Relaxed structures from a DFT study of Zr at the Σ19 (116)[1-10] symmetric tilt grain boundary in bcc Mo

They can include metastable forms and reference structures, such as a clean host or a free molecule. Learned potentials proposed many of the starting structures, and made any amorphous part.

A periodic cell (Mo108Zr), relaxed in r2SCAN with the first 14 atoms held:
109
Lattice="4.4559 6.867 0 -4.4559 6.867 0 0 0 28.1963" pbc="T T T"
Mo 1.114 2.808 0.49
Mo -1.114 4.983 0.503
Mo 1.114 9.675 0.49
Mo -1.114 11.85 0.503
Mo -3.342 7.111 1.03
Mo 1.114 7.111 1.03
Mo -1.114 2.448 1.872
Mo -1.114 9.315 1.872
Mo -1.114 6.894 26.593
Mo 3.342 6.894 26.593
Mo 1.114 4.845 27.133
Mo 1.114 11.712 27.133
Mo -1.114 2.544 27.307
Mo -1.114 9.411 27.307
Mo 1.116 4.704 2.186
Mo 1.115 11.572 2.186
Mo -1.113 6.808 2.616
Mo 3.343 6.809 2.616
Mo 1.116 2.085 3.3
Mo 1.114 8.953 3.301
Mo -1.113 4.306 3.711
Mo -1.114 11.173 3.713
Mo -3.341 6.457 4.2
Mo 1.115 6.458 4.2
Mo -1.113 1.749 4.777
Mo -1.113 8.615 4.778
Mo 1.116 3.936 5.247
Mo 1.115 10.803 5.247
Mo -1.113 6.107 5.726
Mo 3.344 6.108 5.724
Mo -3.34 8.263 6.273
Mo 1.116 8.263 6.273
Mo -1.112 3.577 6.763
Mo -1.113 10.438 6.77
Mo -3.342 5.745 7.265
Mo 1.116 5.745 7.265
Mo -1.113 7.903 7.798
Mo 3.343 7.907 7.796
Mo 1.114 3.215 8.298
Mo 1.117 10.081 8.298
Mo -1.112 5.389 8.794
Mo 3.343 5.381 8.788
Mo -3.346 7.557 9.3
Mo 1.121 7.557 9.301
Mo -1.112 2.869 9.819
Mo -1.112 9.707 9.834
Mo 1.12 5.025 10.277
Mo 1.112 11.892 10.277
Mo -1.111 7.194 10.847
Mo 3.344 7.217 10.851
Mo 1.115 2.494 11.355
Mo 1.118 9.362 11.354
Mo -1.112 4.728 11.827
Mo -1.111 11.548 11.795
Mo -3.409 6.872 12.309
Mo 1.186 6.874 12.309
Mo -1.111 2.162 12.903
Mo -1.113 8.812 12.944
Mo 1.17 4.339 13.198
Mo 1.061 11.204 13.199
Mo 1.018 1.95 14.633
Mo -1.112 4.09 14.627
Mo -2.348 6.536 14.627
Mo 0.124 6.536 14.627
Zr 3.344 6.509 14.624
Mo 1.214 8.817 14.633
Mo -1.112 10.657 14.628
Mo 1.173 4.359 16.06
Mo 1.06 11.227 16.061
Mo -1.111 8.834 16.313
Mo -1.112 2.183 16.353
Mo -3.411 6.908 16.95
Mo 1.187 6.906 16.952
Mo -1.112 4.769 17.415
Mo -1.112 11.587 17.455
Mo 1.114 2.54 17.91
Mo 1.117 9.406 17.91
Mo -1.113 7.238 18.407
Mo 3.344 7.261 18.402
Mo 1.121 5.076 18.983
Mo 1.112 11.943 18.983
Mo -1.112 2.923 19.431
Mo -1.112 9.761 19.419
Mo -3.345 7.614 19.957
Mo 1.121 7.614 19.957
Mo -1.112 5.447 20.451
Mo 3.343 5.439 20.458
Mo 1.114 3.285 20.967
Mo 1.117 10.152 20.966
Mo -1.112 7.97 21.447
Mo 3.343 7.974 21.449
Mo -3.341 5.824 22.007
Mo 1.116 5.823 22.007
Mo -1.113 3.65 22.485
Mo -1.113 10.511 22.479
Mo -3.341 8.347 22.984
Mo 1.115 8.346 22.984
Mo -1.113 6.18 23.504
Mo 3.343 6.181 23.506
Mo 1.116 4.023 24.025
Mo 1.114 10.89 24.025
Mo -1.114 1.819 24.45
Mo -1.114 8.686 24.449
Mo -3.341 6.549 25.073
Mo 1.114 6.549 25.073
Mo -1.114 4.415 25.537
Mo -1.113 11.282 25.535
Mo 1.115 2.176 25.949
Mo 1.114 9.042 25.95

A periodic cell (Mo107Zr), relaxed in r2SCAN with the first 14 atoms held:
108
Lattice="4.4559 6.867 0 -4.4559 6.867 0 0 0 28.1963" pbc="T T T"
Mo 1.114 2.808 0.49
Mo -1.114 4.983 0.503
Mo 1.114 9.675 0.49
Mo -1.114 11.85 0.503
Mo -3.342 7.111 1.03
Mo 1.114 7.111 1.03
Mo -1.114 2.448 1.872
Mo -1.114 9.315 1.872
Mo -1.114 6.894 26.593
Mo 3.342 6.894 26.593
Mo 1.114 4.845 27.133
Mo 1.114 11.712 27.133
Mo -1.114 2.544 27.307
Mo -1.114 9.411 27.307
Mo 1.114 4.704 2.2
Mo 1.115 11.571 2.2
Mo -1.114 6.81 2.637
Mo 3.342 6.81 2.638
Mo 1.114 2.087 3.318
Mo 1.113 8.954 3.318
Mo -1.114 4.303 3.733
Mo -1.114 11.169 3.735
Mo -3.343 6.457 4.225
Mo 1.114 6.458 4.225
Mo -1.113 1.749 4.805
Mo -1.113 8.616 4.802
Mo 1.115 3.936 5.278
Mo 1.114 10.803 5.278
Mo -1.113 6.108 5.762
Mo 3.342 6.108 5.763
Mo -3.342 8.264 6.31
Mo 1.115 8.264 6.31
Mo -1.114 3.573 6.806
Mo -1.114 10.439 6.812
Mo -3.343 5.746 7.307
Mo 1.115 5.745 7.306
Mo -1.114 7.901 7.847
Mo 3.342 7.901 7.855
Mo 1.115 3.212 8.343
Mo 1.114 10.079 8.344
Mo -1.113 5.384 8.839
Mo 3.342 5.386 8.844
Mo -3.345 7.555 9.369
Mo 1.119 7.555 9.369
Mo -1.113 2.856 9.873
Mo -1.113 9.716 9.893
Mo 1.119 5.051 10.333
Mo 1.11 11.918 10.333
Mo -1.113 7.194 10.921
Mo 3.343 7.207 10.959
Mo 1.121 2.48 11.415
Mo 1.109 9.347 11.415
Mo -1.114 4.703 11.84
Mo -1.114 11.577 11.845
Mo -3.314 6.868 12.479
Mo 1.087 6.869 12.48
Mo -1.114 2.123 12.957
Mo -1.114 8.877 13.007
Mo 1.133 4.369 13.23
Mo 1.094 11.235 13.23
Mo 1.089 1.867 14.606
Mo -1.113 4.055 14.599
Mo 1.14 8.735 14.608
Mo -1.114 10.746 14.602
Zr 3.342 6.537 14.682
Mo -1.114 6.599 15.094
Mo 1.122 4.408 15.993
Mo 1.106 11.276 15.993
Mo -1.114 2.162 16.301
Mo -1.113 8.987 16.332
Mo -3.312 6.906 16.778
Mo 1.083 6.906 16.778
Mo -1.114 4.737 17.423
Mo -1.114 11.624 17.406
Mo 1.11 2.547 17.849
Mo 1.117 9.414 17.849
Mo -1.114 7.253 18.328
Mo 3.342 7.263 18.309
Mo 1.117 5.105 18.918
Mo 1.113 11.972 18.918
Mo -1.113 2.92 19.389
Mo -1.113 9.789 19.38
Mo -3.347 7.621 19.884
Mo 1.12 7.621 19.884
Mo -1.114 5.461 20.413
Mo 3.342 5.46 20.412
Mo 1.113 3.292 20.922
Mo 1.115 10.159 20.922
Mo -1.114 7.98 21.407
Mo 3.342 7.981 21.405
Mo -3.343 5.833 21.965
Mo 1.115 5.833 21.965
Mo -1.114 10.525 22.448
Mo -1.114 3.657 22.451
Mo -3.341 8.355 22.949
Mo 1.114 8.355 22.95
Mo -1.113 6.189 23.477
Mo 3.343 6.19 23.476
Mo 1.115 4.03 23.999
Mo 1.114 10.897 23.999
Mo -1.114 1.825 24.427
Mo -1.114 8.693 24.429
Mo -3.341 6.554 25.05
Mo 1.115 6.554 25.05
Mo -1.113 4.419 25.523
Mo -1.113 11.286 25.522
Mo 1.115 2.178 25.933
Mo 1.114 9.044 25.934

A periodic cell (Mo107Zr), relaxed in r2SCAN with the first 14 atoms held:
108
Lattice="4.4559 6.867 0 -4.4559 6.867 0 0 0 28.1963" pbc="T T T"
Mo 1.114 2.808 0.49
Mo -1.114 4.983 0.503
Mo 1.114 9.675 0.49
Mo -1.114 11.85 0.503
Mo -3.342 7.111 1.03
Mo 1.114 7.111 1.03
Mo -1.114 2.448 1.872
Mo -1.114 9.315 1.872
Mo -1.114 6.894 26.593
Mo 3.342 6.894 26.593
Mo 1.114 4.845 27.133
Mo 1.114 11.712 27.133
Mo -1.114 2.544 27.307
Mo -1.114 9.411 27.307
Mo 1.114 4.684 2.202
Mo 1.114 11.55 2.202
Mo -1.114 6.785 2.632
Mo 3.341 6.785 2.632
Mo 1.114 2.045 3.313
Mo 1.114 8.91 3.315
Mo -1.114 4.259 3.734
Mo -1.114 11.126 3.734
Mo -3.342 6.403 4.225
Mo 1.113 6.404 4.226
Mo -1.114 8.548 4.793
Mo 3.343 8.547 4.793
Mo 1.115 3.859 5.276
Mo 1.115 10.725 5.274
Mo -1.112 6.025 5.753
Mo 3.341 6.025 5.752
Mo -3.341 8.164 6.309
Mo 1.115 8.165 6.314
Mo -1.114 3.471 6.801
Mo -1.112 10.338 6.801
Mo -3.341 5.636 7.302
Mo 1.115 5.634 7.304
Mo -1.106 7.785 7.838
Mo 3.336 7.785 7.838
Mo 1.115 3.082 8.339
Mo 1.114 9.95 8.334
Mo -1.111 5.258 8.808
Mo 3.34 5.259 8.807
Mo -3.34 7.395 9.371
Mo 1.116 7.406 9.4
Mo -1.119 2.687 9.869
Mo -1.105 9.554 9.869
Mo 1.116 4.891 10.318
Mo 1.115 11.744 10.303
Mo -1.133 7.027 10.935
Mo 3.365 7.027 10.934
Mo 1.115 2.224 11.365
Mo 1.116 9.14 11.425
Mo -1.107 4.526 11.739
Mo -1.118 11.392 11.738
Mo -3.341 6.687 12.567
Mo -1.152 1.921 13.083
Mo 1.115 3.924 13.111
Zr 1.115 6.577 13.073
Mo -1.075 8.787 13.084
Mo 1.115 11.019 13.138
Mo -1.081 4.293 14.506
Mo -1.144 11.162 14.506
Mo 1.116 1.962 14.663
Mo 1.115 8.964 14.743
Mo -1.155 6.798 15.224
Mo 3.383 6.798 15.224
Mo 1.115 4.62 15.891
Mo 1.116 11.466 15.906
Mo -1.103 2.378 16.301
Mo -1.123 9.245 16.301
Mo 1.115 7.113 16.742
Mo -3.341 7.092 16.785
Mo -1.107 4.94 17.395
Mo -1.12 11.807 17.395
Mo 1.114 2.728 17.824
Mo 1.114 9.604 17.85
Mo -1.11 7.432 18.343
Mo 3.338 7.432 18.342
Mo -3.342 5.254 18.889
Mo 1.114 5.256 18.881
Mo -1.113 3.072 19.378
Mo -1.114 9.939 19.378
Mo -3.341 7.757 19.874
Mo 1.115 7.758 19.865
Mo -1.113 5.593 20.411
Mo 3.342 5.593 20.412
Mo 1.114 3.414 20.911
Mo 1.115 10.282 20.918
Mo -1.113 8.101 21.411
Mo 3.341 8.102 21.41
Mo -3.342 5.939 21.956
Mo 1.114 5.939 21.954
Mo -1.112 3.757 22.445
Mo -1.115 10.624 22.444
Mo -3.341 8.443 22.94
Mo 1.115 8.442 22.937
Mo -1.113 6.265 23.477
Mo 3.343 6.266 23.477
Mo 1.115 4.097 23.993
Mo 1.114 10.963 23.996
Mo -1.113 1.886 24.426
Mo -1.114 8.753 24.426
Mo 1.114 6.598 25.049
Mo -3.342 6.598 25.05
Mo -1.114 4.457 25.524
Mo -1.113 11.324 25.524
Mo 1.113 2.214 25.926
Mo 1.114 9.081 25.926

A periodic cell (Mo107Zr), relaxed in r2SCAN with the first 14 atoms held:
108
Lattice="4.4559 6.867 0 -4.4559 6.867 0 0 0 28.1963" pbc="T T T"
Mo 1.114 2.808 0.49
Mo -1.114 4.983 0.503
Mo 1.114 9.675 0.49
Mo -1.114 11.85 0.503
Mo -3.342 7.111 1.03
Mo 1.114 7.111 1.03
Mo -1.114 2.448 1.872
Mo -1.114 9.315 1.872
Mo -1.114 6.894 26.593
Mo 3.342 6.894 26.593
Mo 1.114 4.845 27.133
Mo 1.114 11.712 27.133
Mo -1.114 2.544 27.307
Mo -1.114 9.411 27.307
Mo 1.114 4.723 2.198
Mo 1.114 11.59 2.198
Mo -1.115 6.837 2.634
Mo 3.342 6.837 2.634
Mo 1.114 2.134 3.327
Mo 1.114 9.001 3.327
Mo -1.115 4.355 3.729
Mo -1.115 11.222 3.729
Mo -3.343 6.516 4.23
Mo 1.113 6.516 4.229
Mo -1.115 1.822 4.804
Mo -1.114 8.689 4.804
Mo 1.114 4.014 5.28
Mo 1.114 10.881 5.284
Mo -1.114 6.194 5.757
Mo 3.342 6.195 5.757
Mo -3.342 8.361 6.323
Mo 1.114 8.362 6.321
Mo -1.116 3.684 6.805
Mo -1.113 10.552 6.805
Mo -3.342 5.863 7.322
Mo 1.114 5.862 7.32
Mo -1.115 8.036 7.838
Mo 3.343 8.036 7.838
Mo 1.114 3.347 8.348
Mo 1.114 10.212 8.357
Mo -1.114 5.533 8.835
Mo 3.343 5.533 8.835
Mo -3.341 7.697 9.395
Mo 1.115 7.697 9.387
Mo -1.113 3.015 9.876
Mo -1.113 9.882 9.875
Mo -3.341 5.201 10.378
Mo 1.115 5.198 10.37
Mo -1.117 7.38 10.913
Mo 3.347 7.38 10.914
Mo 1.115 2.682 11.411
Mo 1.115 9.541 11.441
Mo -1.121 4.892 11.852
Mo -1.106 11.759 11.852
Mo 1.115 7.046 12.482
Mo -3.341 7.073 12.525
Mo -1.127 2.334 12.954
Mo -1.101 9.2 12.954
Mo 1.114 4.551 13.341
Mo 1.115 11.449 13.36
Mo -1.062 6.768 14.039
Mo 3.293 6.768 14.039
Mo 1.114 2.09 14.528
Mo 1.114 8.805 14.632
Mo -1.152 4.259 14.737
Mo -1.076 11.127 14.737
Mo 1.114 4.226 16.105
Mo 1.114 10.83 16.148
Mo -1.068 1.965 16.189
Zr -3.343 6.616 16.179
Mo -1.159 8.831 16.188
Mo 1.114 6.752 16.725
Mo -1.118 4.603 17.502
Mo -1.112 11.468 17.502
Mo 1.113 2.353 17.837
Mo 1.114 9.169 17.912
Mo -1.098 7.103 18.32
Mo 3.325 7.103 18.321
Mo 1.113 11.835 18.941
Mo 1.114 4.96 18.957
Mo -1.105 2.769 19.386
Mo -1.124 9.635 19.386
Mo -3.343 7.487 19.863
Mo 1.113 7.48 19.897
Mo -1.117 5.343 20.435
Mo 3.344 5.343 20.435
Mo 1.114 3.182 20.932
Mo 1.114 10.047 20.929
Mo -1.122 7.876 21.408
Mo 3.349 7.876 21.408
Mo -3.342 5.734 21.971
Mo 1.114 5.736 21.973
Mo -1.112 3.564 22.451
Mo -1.115 10.431 22.45
Mo -3.342 8.267 22.948
Mo 1.114 8.267 22.954
Mo -1.115 6.117 23.482
Mo 3.344 6.116 23.482
Mo 1.114 3.963 24.003
Mo 1.114 10.831 24.001
Mo -1.113 1.767 24.435
Mo -1.114 8.634 24.434
Mo -3.342 6.511 25.045
Mo 1.114 6.513 25.047
Mo -1.114 4.383 25.517
Mo -1.113 11.25 25.517
Mo 1.115 2.144 25.936
Mo 1.115 9.011 25.94

A periodic cell (Mo107Zr), relaxed in r2SCAN with the first 14 atoms held:
108
Lattice="4.4559 6.867 0 -4.4559 6.867 0 0 0 28.1963" pbc="T T T"
Mo 1.114 2.808 0.49
Mo -1.114 4.983 0.503
Mo 1.114 9.675 0.49
Mo -1.114 11.85 0.503
Mo -3.342 7.111 1.03
Mo 1.114 7.111 1.03
Mo -1.114 2.448 1.872
Mo -1.114 9.315 1.872
Mo -1.114 6.894 26.593
Mo 3.342 6.894 26.593
Mo 1.114 4.845 27.133
Mo 1.114 11.712 27.133
Mo -1.114 2.544 27.307
Mo -1.114 9.411 27.307
Mo 1.114 4.664 2.208
Mo 1.115 11.531 2.208
Mo -1.114 6.763 2.629
Mo 3.342 6.764 2.626
Mo 1.115 2.007 3.305
Mo 1.114 8.874 3.305
Mo -1.114 4.219 3.737
Mo -1.114 11.086 3.734
Mo -3.34 6.356 4.222
Mo 1.112 6.355 4.222
Mo -1.113 8.485 4.791
Mo 3.342 8.485 4.783
Mo 1.116 3.79 5.276
Mo 1.113 10.657 5.276
Mo -1.113 5.956 5.745
Mo 3.342 5.956 5.744
Mo -3.334 8.087 6.307
Mo 1.107 8.087 6.307
Mo -1.113 3.39 6.795
Mo -1.114 10.259 6.795
Mo -3.339 5.544 7.291
Mo 1.112 5.544 7.291
Mo 3.343 7.676 7.812
Mo -1.113 7.679 7.856
Mo 1.126 2.961 8.337
Mo 1.103 9.829 8.336
Mo -1.113 5.151 8.784
Mo -1.113 12.014 8.773
Mo -3.35 7.279 9.376
Mo 1.124 7.279 9.375
Mo -1.114 2.48 9.794
Mo -1.112 9.4 9.891
Mo 1.118 4.777 10.246
Mo 1.112 11.646 10.247
Mo 3.341 6.906 10.949
Mo 1.167 2.071 11.492
Zr -1.111 6.73 11.486
Mo 1.062 8.94 11.491
Mo -1.113 4.088 11.59
Mo -1.113 11.274 11.657
Mo -1.114 1.922 13.024
Mo 1.075 4.198 13.008
Mo 1.153 11.064 13.008
Mo -1.114 8.95 13.175
Mo -3.425 6.719 13.643
Mo 1.196 6.719 13.644
Mo -1.114 4.513 14.382
Mo -1.114 11.325 14.416
Mo 1.096 2.245 14.762
Mo 1.132 9.113 14.762
Mo -1.115 6.995 15.182
Mo 3.341 6.959 15.232
Mo 1.103 4.794 15.882
Mo 1.124 11.662 15.881
Mo -1.115 2.573 16.28
Mo -1.114 9.447 16.314
Mo -3.338 7.276 16.8
Mo 1.109 7.276 16.8
Mo -1.115 5.093 17.353
Mo -1.114 11.956 17.363
Mo 1.113 2.899 17.847
Mo 1.114 9.766 17.847
Mo -1.114 7.578 18.322
Mo 3.341 7.578 18.331
Mo -3.341 5.405 18.887
Mo 1.112 5.405 18.887
Mo -1.114 3.211 19.366
Mo -1.114 10.08 19.375
Mo -3.342 7.895 19.887
Mo 1.114 7.895 19.887
Mo -1.114 5.715 20.399
Mo 3.342 5.713 20.401
Mo 1.112 3.531 20.919
Mo 1.116 10.398 20.92
Mo -1.114 8.205 21.4
Mo 3.341 8.206 21.402
Mo -3.342 6.034 21.959
Mo 1.114 6.035 21.959
Mo -1.114 3.845 22.439
Mo -1.114 10.711 22.443
Mo -3.342 8.524 22.942
Mo 1.115 8.523 22.942
Mo -1.114 6.336 23.475
Mo 3.342 6.335 23.477
Mo 1.114 4.161 23.997
Mo 1.115 11.028 23.997
Mo -1.114 1.943 24.421
Mo -1.114 8.81 24.422
Mo -3.342 6.638 25.058
Mo 1.114 6.638 25.058
Mo -1.113 4.488 25.524
Mo -1.114 11.355 25.526
Mo 1.114 2.244 25.928
Mo 1.115 9.112 25.927

A periodic cell (Mo107Zr), relaxed in r2SCAN with the first 14 atoms held:
108
Lattice="4.4559 6.867 0 -4.4559 6.867 0 0 0 28.1963" pbc="T T T"
Mo 1.114 2.808 0.49
Mo -1.114 4.983 0.503
Mo 1.114 9.675 0.49
Mo -1.114 11.85 0.503
Mo -3.342 7.111 1.03
Mo 1.114 7.111 1.03
Mo -1.114 2.448 1.872
Mo -1.114 9.315 1.872
Mo -1.114 6.894 26.593
Mo 3.342 6.894 26.593
Mo 1.114 4.845 27.133
Mo 1.114 11.712 27.133
Mo -1.114 2.544 27.307
Mo -1.114 9.411 27.307
Mo 1.114 4.705 2.194
Mo 1.114 11.571 2.195
Mo -1.114 6.81 2.631
Mo 3.342 6.81 2.631
Mo 1.114 2.088 3.31
Mo 1.114 8.954 3.312
Mo -1.115 4.304 3.725
Mo -1.114 11.171 3.725
Mo -3.343 6.458 4.216
Mo 1.113 6.457 4.214
Mo -1.115 1.749 4.795
Mo -1.113 8.616 4.795
Mo 1.114 3.937 5.267
Mo 1.114 10.803 5.267
Mo -1.113 6.109 5.75
Mo 3.341 6.109 5.75
Mo -3.342 8.266 6.292
Mo 1.114 8.265 6.3
Mo -1.114 3.573 6.793
Mo -1.114 10.44 6.793
Mo -3.342 5.744 7.291
Mo 1.114 5.747 7.29
Mo -1.114 7.9 7.834
Mo 3.342 7.9 7.834
Mo 1.114 3.213 8.325
Mo 1.114 10.076 8.331
Mo -1.111 5.384 8.824
Mo 3.34 5.384 8.824
Mo -3.341 7.56 9.328
Mo 1.114 7.552 9.355
Mo -1.111 2.856 9.86
Mo -1.116 9.723 9.86
Mo 1.114 5.045 10.314
Mo 1.114 11.927 10.319
Mo -1.097 7.196 10.904
Mo 3.326 7.196 10.903
Mo 1.115 2.468 11.393
Mo 1.115 9.352 11.415
Mo -1.106 4.707 11.827
Mo -1.123 11.574 11.827
Mo -3.342 6.816 12.34
Mo 1.114 6.836 12.47
Mo -1.171 2.049 12.95
Mo -1.057 8.916 12.95
Mo 1.114 4.368 13.223
Mo 1.114 11.244 13.222
Zr 1.114 1.743 14.598
Mo -1.111 4.012 14.599
Mo 1.115 8.726 14.577
Mo -1.116 10.879 14.599
Mo -1.059 6.567 15.141
Mo 3.287 6.567 15.14
Mo 1.114 4.39 15.995
Mo 1.114 11.261 15.978
Mo -1.154 2.122 16.345
Mo -1.074 8.99 16.344
Mo 1.113 6.865 16.766
Mo -3.342 6.855 16.867
Mo -1.108 4.729 17.441
Mo -1.121 11.596 17.442
Mo 1.114 9.405 17.847
Mo 1.114 2.526 17.872
Mo -1.102 7.242 18.356
Mo 3.329 7.242 18.356
Mo 1.114 5.086 18.939
Mo 1.114 11.964 18.921
Mo -1.113 2.912 19.411
Mo -1.114 9.779 19.411
Mo -3.341 7.61 19.909
Mo 1.114 7.603 19.886
Mo -1.113 5.451 20.432
Mo 3.341 5.451 20.432
Mo 1.114 3.28 20.939
Mo 1.114 10.146 20.931
Mo -1.114 7.974 21.426
Mo 3.342 7.974 21.426
Mo -3.341 5.825 21.974
Mo 1.114 5.827 21.978
Mo -1.114 3.654 22.466
Mo -1.114 10.521 22.466
Mo -3.342 8.349 22.96
Mo 1.114 8.349 22.955
Mo -1.113 6.185 23.486
Mo 3.342 6.185 23.486
Mo 1.114 4.025 24.006
Mo 1.115 10.892 24.008
Mo -1.115 1.821 24.437
Mo -1.112 8.689 24.437
Mo -3.341 6.551 25.055
Mo 1.115 6.551 25.056
Mo -1.114 4.419 25.531
Mo -1.112 11.286 25.531
Mo 1.114 2.177 25.937
Mo 1.114 9.043 25.935

A periodic cell (Mo107Zr), relaxed in r2SCAN with the first 14 atoms held:
108
Lattice="4.4559 6.867 0 -4.4559 6.867 0 0 0 28.1963" pbc="T T T"
Mo 1.114 2.808 0.49
Mo -1.114 4.983 0.503
Mo 1.114 9.675 0.49
Mo -1.114 11.85 0.503
Mo -3.342 7.111 1.03
Mo 1.114 7.111 1.03
Mo -1.114 2.448 1.872
Mo -1.114 9.315 1.872
Mo -1.114 6.894 26.593
Mo 3.342 6.894 26.593
Mo 1.114 4.845 27.133
Mo 1.114 11.712 27.133
Mo -1.114 2.544 27.307
Mo -1.114 9.411 27.307
Mo 1.114 4.682 2.197
Mo 1.113 11.548 2.198
Mo -1.115 6.78 2.631
Mo 3.341 6.781 2.629
Mo 1.114 2.035 3.306
Mo 1.113 8.903 3.306
Mo -1.114 4.25 3.73
Mo -1.114 11.117 3.73
Mo -3.342 6.394 4.219
Mo 1.114 6.394 4.219
Mo -1.113 8.535 4.79
Mo 3.342 8.535 4.792
Mo 1.113 3.847 5.266
Mo 1.116 10.714 5.266
Mo -1.114 6.013 5.749
Mo 3.342 6.013 5.746
Mo -3.342 8.152 6.297
Mo 1.115 8.151 6.297
Mo -1.113 3.452 6.793
Mo -1.113 10.319 6.793
Mo -3.341 5.619 7.287
Mo 1.115 5.618 7.287
Mo -1.113 7.756 7.838
Mo 3.343 7.757 7.842
Mo 1.114 3.055 8.321
Mo 1.115 9.923 8.321
Mo -1.113 5.233 8.804
Mo 3.343 5.235 8.793
Mo -3.34 7.378 9.366
Mo 1.115 7.378 9.366
Mo -1.112 2.653 9.861
Mo -1.113 9.522 9.851
Mo 1.114 4.871 10.276
Mo 1.118 11.738 10.277
Mo -1.112 6.995 10.953
Mo 3.344 6.983 10.958
Mo 1.104 2.219 11.394
Mo 1.127 9.087 11.394
Mo -1.112 4.486 11.741
Mo -1.113 11.305 11.686
Mo -3.359 6.653 12.544
Mo 1.134 6.652 12.543
Mo -1.114 1.893 13.114
Mo 1.05 4.089 13.093
Mo -1.113 8.774 13.075
Mo 1.179 10.957 13.093
Zr -1.113 11.324 14.432
Mo -1.114 4.292 14.525
Mo 1.139 2.031 14.674
Mo 1.091 8.898 14.674
Mo -1.114 6.817 15.2
Mo 3.342 6.971 15.312
Mo 1.067 4.635 15.933
Mo 1.161 11.501 15.932
Mo -1.114 2.389 16.319
Mo -1.114 9.245 16.308
Mo -3.333 7.124 16.788
Mo 1.105 7.124 16.788
Mo -1.114 4.966 17.401
Mo -1.114 11.821 17.394
Mo 1.114 2.75 17.844
Mo 1.114 9.616 17.844
Mo -1.115 7.456 18.329
Mo 3.341 7.45 18.375
Mo -3.345 5.278 18.908
Mo 1.115 5.277 18.907
Mo -1.114 3.09 19.385
Mo -1.114 9.963 19.395
Mo -3.339 7.777 19.876
Mo 1.111 7.777 19.876
Mo -1.114 5.608 20.42
Mo 3.342 5.611 20.415
Mo 1.116 3.431 20.921
Mo 1.112 10.298 20.921
Mo -1.114 8.113 21.409
Mo 3.342 8.118 21.422
Mo -3.343 5.952 21.966
Mo 1.115 5.952 21.965
Mo -1.114 3.769 22.451
Mo -1.114 10.635 22.454
Mo -3.34 8.453 22.942
Mo 1.114 8.453 22.942
Mo -1.113 6.276 23.483
Mo 3.343 6.274 23.48
Mo 1.114 4.105 23.999
Mo 1.115 10.972 23.999
Mo -1.114 1.895 24.431
Mo -1.114 8.762 24.427
Mo -3.341 6.604 25.055
Mo 1.113 6.604 25.055
Mo -1.114 4.461 25.527
Mo -1.114 11.329 25.529
Mo 1.114 2.219 25.928
Mo 1.113 9.085 25.928

A slab (Mo107Zr), relaxed in r2SCAN with the first 14 atoms held:
108
Lattice="4.4559 6.867 0 -4.4559 6.867 0 0 0 39.98" pbc="T T F"
Mo -1.113 6.954 18.646
Mo 3.343 6.954 18.646
Mo 1.115 4.88 19.193
Mo 1.115 11.747 19.193
Mo -1.113 2.616 19.312
Mo -1.113 9.483 19.312
Mo 1.115 2.745 20.704
Mo -1.113 4.949 20.741
Mo 1.115 9.612 20.704
Mo -1.113 11.816 20.741
Mo -3.341 7.062 21.288
Mo 1.115 7.062 21.288
Mo -1.113 2.389 22.086
Mo -1.113 9.256 22.086
Mo -1.113 4.173 6.5
Mo -1.113 11.04 6.5
Mo 1.115 1.93 6.999
Mo 1.115 8.797 6.999
Mo -1.113 6.518 7.423
Mo 3.343 6.518 7.423
Mo 1.115 4.429 7.795
Mo 1.115 11.296 7.795
Mo -1.113 2.31 8.275
Mo -1.113 9.177 8.275
Mo -3.341 6.998 8.815
Mo 1.115 6.998 8.815
Mo -1.113 4.838 9.397
Mo -1.113 11.705 9.397
Mo 1.115 2.671 9.897
Mo 1.115 9.538 9.897
Mo -1.113 7.358 10.406
Mo 3.343 7.358 10.406
Mo -3.341 5.186 10.884
Mo 1.115 5.186 10.884
Mo -1.113 3.008 11.395
Mo -1.113 9.875 11.395
Mo -3.341 7.707 11.907
Mo 1.115 7.707 11.907
Mo -1.113 5.546 12.44
Mo 3.343 5.546 12.44
Mo 1.115 3.385 12.953
Mo 1.115 10.252 12.953
Mo -1.113 8.073 13.436
Mo 3.343 8.073 13.436
Mo -3.341 5.915 13.974
Mo 1.115 5.915 13.974
Mo -1.113 3.742 14.469
Mo -1.113 10.609 14.469
Mo -3.341 8.429 14.959
Mo 1.115 8.43 14.959
Mo -1.113 6.264 15.511
Mo 3.343 6.264 15.511
Mo 1.115 4.111 16.023
Mo 1.115 10.978 16.023
Mo -1.113 1.899 16.448
Mo -1.113 8.766 16.448
Mo -3.341 6.627 17.087
Mo 1.115 6.627 17.087
Mo -1.113 4.5 17.547
Mo -1.113 11.368 17.548
Mo 1.115 2.259 17.933
Mo 1.115 9.126 17.933
Mo 1.114 4.637 22.43
Mo 1.116 11.504 22.43
Mo -1.113 6.749 22.877
Mo 3.343 6.747 22.874
Mo 1.114 2.021 23.544
Mo 1.116 8.888 23.544
Mo -1.113 4.236 23.958
Mo -1.113 11.102 23.966
Mo -3.341 6.386 24.462
Mo 1.115 6.386 24.462
Mo -1.113 8.548 25.031
Mo 3.343 8.545 25.036
Mo 1.117 3.864 25.507
Mo 1.113 10.731 25.507
Mo -1.113 6.035 26.008
Mo 3.343 6.034 26.002
Mo -3.339 8.191 26.543
Mo 1.113 8.191 26.543
Mo -1.113 3.503 27.029
Mo -1.113 10.365 27.043
Mo -3.342 5.666 27.542
Mo 1.115 5.666 27.542
Mo -1.113 7.828 28.066
Mo 3.342 7.824 28.081
Mo 1.12 3.131 28.576
Mo 1.109 9.998 28.576
Mo -1.113 5.312 29.098
Mo 3.342 5.301 29.084
Mo -3.349 7.477 29.573
Mo 1.122 7.477 29.573
Mo -1.113 2.799 30.089
Mo -1.113 9.63 30.147
Mo 1.116 4.948 30.583
Mo 1.113 11.815 30.583
Mo -1.114 7.093 31.145
Mo 3.342 7.096 31.162
Mo 1.084 2.426 31.678
Mo 1.145 9.293 31.678
Mo -1.114 4.562 32.196
Mo -1.114 11.44 32.167
Mo -3.357 6.658 32.543
Mo 1.129 6.657 32.543
Mo -1.114 2.094 32.986
Zr -1.113 8.802 33.368
Mo 1.143 4.277 33.471
Mo 1.086 11.144 33.471
